N$_{2}$ on Mo(110) in the presence of preadsorbed Cp (2.3 × 10¹⁴ cm⁻²), slab area 1.75 × 10⁻¹⁴ cm² per cell by rev-vdW-DF2 → shortest interfacial N–Mo bond, adsorbate N to surface Mo 2.06 Å, internal N-N bond length of the adsorbate 1.33 Å